Formula  Space group  Case  Method  Remark  Result
monoclinic zirconium dioxide  -  carbon–carbon complex (C_O–C_O), charge -1, spin 1/2, on the O site with 4 Zr at a mean 2.21 Å and the O site with 3 Zr at a mean 2.09 Å, about C1 symmetry, nucleus: O with 3 Zr at 2.03 to 2.16 Å, 2.99 Å from the atom with the most spin  r²SCAN on HSE06 geometries  this charge is never the stable one; in a test radical the isotropic part was over 25% off the all-electron value  ¹⁷O A_iso -6.27 MHz; anisotropic part b of the ¹⁷O hyperfine interaction (A∥ = a_iso + 2b) -3.45 MHz
reaction Ni(CH2CHCH2)(Cp)* → Ni(Cp)* + CH2CHCH2* on Si-terminated NiSi2(111) precovered with 5.2 CH3 per nm²  -  surface cell area 1.15 nm²  RPBE//rev-vdW-DF2  DFT didn't follow the whole path; the reactant is unbound in this method, so this means little  transition-state energy relative to the adsorbed reactant 0.33 eV
reaction Ru(C2H5)Cp(CO)2* → RuCp(CO)2* + C2H5* on Ru(0001) precovered with 5.0 O per nm²  -  surface cell area 1.59 nm²  harmonic transition-state theory on rev-vdW-DF2  this method missed its lab check on clean surfaces' barriers; the barrier may be too high, as the path starts above the reactants' lowest state; may be too fast, as any rise to the separated fragments isn't counted  log10 k_fwd (s⁻¹) at 200 °C 5.7; log10 k_fwd (s⁻¹) at 300 °C 6.9; log10 k_fwd (s⁻¹) at 400 °C 7.8
Ni(CH2CHCH2)2* → Ni(CH2CHCH2)* + CH2CHCH2* on Cl-precovered (5.2 nm⁻²) Ni/Si-terminated NiSi(111)  -  surface cell area 1.16 nm²  harmonic transition-state theory on optB88-vdW//rev-vdW-DF2  the same calculation in rev-vdW-DF2 missed its lab check on clean surfaces' barriers; the layer rearranges into a higher form than its reference, and a lower one may exist; the search may have missed a lower arrangement of the layer; may be too fast, as any rise to the separated fragments isn't counted  log10 k_fwd (s⁻¹) at 200 °C 12.1; log10 k_fwd (s⁻¹) at 300 °C 12.3; log10 k_fwd (s⁻¹) at 400 °C 12.4; log10 of the probability of reaction per impinging gas molecule at 300 °C, provided the layer does not block it 0.0
Q³ α-cristobalite SiO2(101) surface (4.9 SiOH nm⁻²)  -  band of the O-H stretch of hydrogen-bonded OH bonded to Si (one mode per cell) at the reacting site before the step Zr-O-H* + Hf(NMe2)4 → Zr-O-Hf(NMe2)3* + HNMe2 (earlier: ZrCl4 binds at O-H and loses Cl as HCl, then H2O replaces the grafted group's Cl with OH, releasing HCl (three times)), cell area 1.6 nm²  PBEsol  -  mean bond distance of the stretching bonds 1.002 Å
reaction [Au(C2O4)(H2O)2]⁺ + C2O4²⁻ ⇌ [Au(C2O4)2]⁻ + 2 H2O in aqueous solution  -  ligand, in any protonation state: oxalate  DLPNO-CCSD(T)/CBS//B3LYP-D4 plus ωB97M-V/SMD solvation with no outer waters  the same calculation in ωB97M-V/SMD missed its lab check; the method's mean absolute error on like measurements is 9.5 log units  base-10 logarithm of the binding constant K at 25 °C 29.0
H interstitial near the HfO2–Ge(001) interface  -  0.2 Å into the Ge from interface 1, the upper (001) face of Ge against HfO2, bonded to 1 O at charge +1, bonded to 1 O at charge -1  HISS  one site in one model; includes a wider rearrangement of the stack; its rebonding leaves an atom further out short of a bond; the H stays a proton, with its electrons on the stack's own atoms; the same calculation in HSE06 missed its lab check  effective electron correlation energy, U_eff, of the defect in charge state 0 -4.01 eV
freestanding HfO2 membrane with (111) faces and 5 cation layers, derived from the centrosymmetric Pbcn polymorph  -  orientation given for a 4.9 × 5.7 × 5.2 Å bulk cell, top and bottom each with 2 × (O exchanged for 2 F) per 48 Å²  LDA on r²SCAN+rVV10 geometries  not checked against measurements; the bare film is only metastable  E_sub per substitution of 2 F for one O on the pristine slab, using HF and producing H2O (negative when energetically favoured) -2.576 eV
(001) surface of SnF4  -  reaction Sn* + F* + CH3COOH(g) → Sn(CH3COO)* + HF(g) at a top Sn atom (originally bonded to 6 F), 1.65 nm² surface cell  HSE06-D3(BJ)//r²SCAN+rVV10  not checked against measurements  reaction energy for uptake of the ligand -0.13 eV
beta-gallium(III) oxide  -  germanium–iron complex (Ge_Ga–Fe_Ga), charge 0, spin 2, on the Ga site with 4 O at a mean 1.84 Å and the Ga site with 6 O at a mean 2.00 Å, about C1 symmetry, nucleus: Fe with 6 O at 2.00 to 2.20 Å, part of the defect and with the most spin  DD-PBE0 on HSE06 geometries  transition-metal guests' couplings missed their lab check; the orbital term is left out, and may be large  isotropic ⁵⁷Fe hyperfine coupling constant A_iso -21.5 MHz; axial component T of the ⁵⁷Fe hyperfine tensor (A∥ = a_iso + 2T) 5.82 MHz
polar orthorhombic (Pca21) Hf0.5Zr0.5O2 with Ba on 3.12% of the cation sites and compensating vacancies on 1.56% of the O sites  -  clamped to the polar phase's (111) plane at +3% biaxial strain, in its own lowest orientation, one quasi-random Zr16Hf15BaO63 cell  r²SCAN+rVV10  -  effective coordination number of O 3.2; mean bond distance of O to its bonded neighbours 2.145 Å
TiN(111)/orthorhombic Hf0.5Zr0.5O2/TiN(111) stack with 5.6 additional O atoms per nm²  -  added N atom (bonded to 2 Hf at 2.01 to 2.08 Å and 2 Zr at 2.07 to 2.40 Å; 4.0 Å into the orthorhombic Hf0.5Zr0.5O2 from the electrode's outer plane that the polarization points towards) at N on O's site (4.0 Å into the orthorhombic Hf0.5Zr0.5O2 from the electrode's outer plane that the polarization points towards) in a stack  r²SCAN ΔSCF  atoms' shifts narrowly missed their lab check; one small model of the interface; the oxide has a head-to-head domain wall  N 1s core-electron binding energy (CEBE) from the Fermi level, with one-line calibration to experiment 396.73 eV; ΔEB(N 1s) relative to the electrode-interior average without the defect -0.24 eV
luzonite Ga3AlAs4  P-43m  interstitial H, an ordered alloy  r²SCAN with HSE06 band edges  a lower state may be missing  most positive thermodynamically stable charge state 1 e; lowest stable charge state -1 e
sinoite (disilicon dinitride oxide)  -  fluorine–boron complex (F_O–B_Si), charge -1, spin 1/2, about C1 symmetry, nucleus: O with 2 Si at 1.61 to 1.63 Å, 4.08 Å from the atom with the most spin  HSE06  this charge is never the stable one  ¹⁷O A_iso -11.9 MHz; anisotropic part b of the ¹⁷O hyperfine interaction (A∥ = a_iso + 2b) -0.65 MHz; ¹⁷O quadrupolar coupling constant CQ -5.35 MHz; EFG asymmetry (Vxx − Vyy)/Vzz 0.10; Voronoi spin population of the atom 0.006 electrons; atomic s spin population ρs (PAW sphere) 0.001 electrons
wurtzite AlN  P63mc  Ga on Al's site next to O on N's site, charge 0, spin 1/2, about Cs symmetry, nucleus: O with 3 Al at 1.81 to 1.83 Å, part of the defect, 2.51 Å from the atom with the most spin  DD-PBE0 on HSE06 geometries  this charge is never the stable one  ¹⁷O A_iso -197 MHz; anisotropic part b of the ¹⁷O hyperfine interaction (A∥ = a_iso + 2b) -18.7 MHz; ¹⁷O quadrupolar coupling constant CQ 3.14 MHz; Voronoi spin population of the atom 0.154 electrons
MoO2F2 adsorbed on Mo(110) precovered with 10.7 NH per nm²  -  1.12 nm² cell  r²SCAN+rVV10//rev-vdW-DF2  the same calculation in rev-vdW-DF2 missed its lab check on clean surfaces; the layer rearranges into a higher form than its reference, and a lower one may exist; it may split as it lands  shift in adsorption energy vs. the clean surface (positive if weaker) 1.37 eV
nitrogen vacancy (V_N) in the vicinity of the Si2N2O/Si(001) interface  -  within a-Si2N2O, 4.3 Å beyond interface 1, first shell of 3 Si  HSE06  one site in one model; this method missed its lab check; includes rebonding  ε_vert(-1→0) − EV(Si) 0.10 eV; Franck-Condon shift in the final state of the -1 → 0 charge transition 0.94 eV; configuration coordinate displacement ΔQ for the 0/-1 transition 2.8 amu^½ Å
clean (111) surface of Cu2O  -  O atom (bonded to H and C; donating 2 H bonds to O) of intact adsorbed acetylacetone (enol), θ = 0.81 nm⁻²  HSE06 ΔSCF on r²SCAN+rVV10 geometries  its lab check passed, but had no case like this; another termination may be more stable; the surface is metastable, as it has a lower form; includes a rearrangement of the slab; less sure, as electrons probably drifted into a level that the hole pulls down  O 1s binding energy (referenced to the vacuum level of the adsorbate-free surface, calibrated to one measured line) 538.75 eV; XPS chemical shift of O 1s from the substrate component 3.08 eV
wurtzite BeO  P63mc  vacancy of O next to interstitial H, charge -1, atom: Be with 1 H at 1.36 Å and 3 O at 1.70 to 1.81 Å, 1.4 Å from the defect  r²SCAN ΔSCF  such values missed their lab check, which had only other elements; functionals differ on Be's initial-state shifts  initial-state contribution to the Be 1s core-level shift relative to the perfect crystal -0.55 eV; core-hole screening component of the beryllium 1s XPS chemical shift vs. the defect-free crystal -0.86 eV
Ir  Fm-3m  cleavage through a sheet of Pb on Ir sites in the (111) plane, 3.91 Pb per nm² or 1 per 4 primitive cells of the plane, neutral cell, cut between atomic planes 2.22 Å apart, with Pb on the relaxed surface after cleaving  r2SCAN  -  work function φ (of the face with Pb) 4.22 eV
gas-phase ligand-exchange reaction CrO2Cl2 + SiH(CH3)3 → CrH(O)2Cl + SiCl(CH3)3  -  -  ωB97X-D3(BJ)  a species has a lower, rearranged form  length of the new chromium–hydrogen bond in the first reaction product 1.55 Å; Cr-H Mayer BO (bond formed, product 1) 0.83; Hirshfeld charge of Cr in the first product 0.69 e
a-In–Ga–Zn–O with cation ratio In:Ga:Zn = 3:1:1  -  Ga atom (neighbours O at 1.87, 1.87, 1.93, 1.93 and 2.09 Å; nearest metal Zn at 2.92 Å), quenched sample no. 7, free of defects  r²SCAN ΔSCF  not checked against measurements; a learned potential made the glass  Ga 2p core-level binding energy shift relative to the Ga average in the defect-free film -0.28 eV
a single Sb adatom at an A step (with a square microfacet) of Cu(111)  -  -  r²SCAN+rVV10  -  energy change for attachment to the step from the lower terrace, relative to the terrace site -0.961 eV
a-In–Ga–Zn–O with cation ratio In:Ga:Zn = 3:2:1  -  O atom (bonded to 2 In and 1 Ga; 2.73 Å from the defect) at interstitial H (charge +1; as a hydroxyl; nearest metals Zn at 2.3 Å, Ga at 2.4 Å, In at 2.6 Å, Ga at 3.0 Å and In at 3.0 Å)  r2SCAN  not checked against measurements; a learned potential made the glass; without the cell's charged background, about 0.2 eV higher per unit of positive charge; with the core hole its sign may differ  initial-state ΔBE(O 1s) vs. the O mean in the defect-free film 0.19 eV; initial-state oxygen 1s core-electron binding energy minus that of the same atom without the defect 0.23 eV
wurtzite GaN  P63mc  In on Ga's site next to Zn on Ga's site, charge 0, spin 1/2, about Cs symmetry, nucleus: In with 4 N at 2.10 to 2.12 Å, part of the defect, 5.0 Å from the atom with the most spin  HSE06  the isotropic part lacks core polarization  ¹¹⁵In hyperfine A-tensor eigenvalue with the smallest absolute value -82.3 MHz; intermediate-magnitude principal value of the ¹¹⁵In hyperfine tensor -109 MHz; A(¹¹⁵In) principal value (largest in magnitude) -110 MHz
CCOH(ads) on RuAl(110) with Al/Ru termination  -  -  rev-vdW-DF2  -  q_ads (Bader) -0.70 e; ΔΦ upon adsorption (1 adsorbate per 1.01 nm²) -0.18 eV; highest harmonic wavenumber of the adsorbate 3592 cm⁻¹
HfZrO4  Pc  La on Hf's site next to Y on Hf's site, polar orthorhombic phase, Hf and Zr in alternate (001) planes, charge -1, spin 1/2, about C1 symmetry, nucleus: Zr with 7 O at 2.03 to 2.28 Å, 2.07 Å from the atom with the most spin  r²SCAN on HSE06 geometries  this charge is never the stable one  e²qQ/h (⁹¹Zr) -16.5 MHz; Voronoi spin population of the atom -0.013 electrons
amorphous In-Ga oxide (In:Ga = 1:1)  -  In atom (bonded to 4 O; to 5 O without the defect; 2.47 Å from the defect) at an O vacancy (charge +2; the missing O was bonded to 1 In and 2 Ga; nearest metals Ga at 2.2 Å, Ga at 2.3 Å, In at 2.5 Å, Ga at 2.8 Å and Ga at 3.6 Å)  HSE06 on r²SCAN geometries  such values missed their lab check, which had only other elements; a learned potential made the glass  ¹¹⁵In quadrupolar coupling constant C_Q -153 MHz
glassy As2Se3  -  reaction Se-Se + HF → Se-F + H-Se of one molecule with one Se-Se bond, typical homopolar bond of 2.33 Å, target Se with 1 Se and 1 As neighbours, departing Se with 1 Se and 1 As neighbours, making 103° with the bond  r²SCAN on r²SCAN+rVV10 geometries  the same calculation in r2SCAN+rVV10 missed its lab check on reaction energies; a learned potential made the glass  E(product) − E(empty glass) − E(free molecule) 1.56 eV
Si dangling bond (backed by three O) with added O near the interface of SiO2 on Si(110)  -  4.3 Å deep in a-SiO2, measured from interface 2  HISS  one site in one model; the site was built around H, so may be tight; a lower structure may be missing; not checked against measurements  oxygen binding energy (positive when bound, relative to the free atom) for a charge-conserving reaction at q = 0 5.04 eV; oxygen binding energy (positive when bound, relative to the free atom) for a charge-conserving reaction at q = -1 7.16 eV; dissociation energy to release a free O atom with the Fermi level at the VBM of Si (positive if bound) 3.96 eV; E_bind (isolated O atom reference, EF = EV + Eg/2 of Si, > 0 if bound) 5.08 eV; binding energy referenced to a single O atom in vacuum (n-type limit with EF at the Si CBM, positive for exothermic binding) 6.16 eV
amorphous indium-gallium oxide (2:1 In:Ga)  -  Ga atom (with a share of the trapped electrons; neighbours O at 1.87, 1.92 and 1.92 Å; nearest metal In at 2.72 Å; 1.68 Å from the defect) at an O vacancy (charge 0; the missing O was bonded to 2 In and 1 Ga; nearest metals Ga at 1.7 Å, In at 1.9 Å, In at 2.4 Å, In at 3.0 Å and Ga at 3.1 Å)  r²SCAN ΔSCF  not checked against measurements; a learned potential made the glass  Ga 2p core-level binding energy shift relative to the Ga average in the defect-free film -0.42 eV
(10-14) surface of MgCl2  -  ligand transfer Cl* + CF3COOH → CF3COO* + HCl, which hands CF3COO to a top Mg atom (originally bonded to 5 Cl), 1.56 nm² surface cell  r²SCAN+rVV10  -  O-Mg distance of the newly formed bond in the product 1.95 Å